DFT results

Q: What does r2SCAN give for tetragonal Au<sub>2</sub>V<sub>2</sub>Nb in I4/mmm?
A: The NN Nb–V separation is 2.75 angstrom and the NN V–Au separation is 2.75 angstrom.